Calculated properties

At the r2SCAN on HSE06 geometries level, a nitrogen–yttrium defect pair (N_O–Y_Zr) in m-zirconia (charge +1, spin 1/2, on the O site with 3 Zr at a mean 2.09 Å, about C1 symmetry, nucleus: Zr with 6 O at 2.07 to 2.28 Å and 1 N at 2.28 Å, 2.28 Å from the atom with the most spin) (remark: the isotropic part lacks core polarization; in a test radical the isotropic part was over 25% off the all-electron value) shows an axial hyperfine parameter b of ⁹¹Zr (defined by A∥ = a + 2b) of 0.71 MHz.